Simulation summary

monoclinic HfO2 (space group P21/c), Ca on Hf's site next to interstitial Cu, charge 0, spin 1/2, about C1 symmetry, nucleus: Cu with 4 O at 1.90 to 1.94 Å, 1 Ca at 2.52 Å and 1 Hf at 2.58 Å, part of the defect and with the most spin / PBEsol on HSE06 geometries (remark: transition-metal guests' couplings missed their lab check; the orbital term is left out, and may be large) / dipolar ⁶³Cu hyperfine coupling A_dip (A∥ = A_iso + 2A_dip): -207 MHz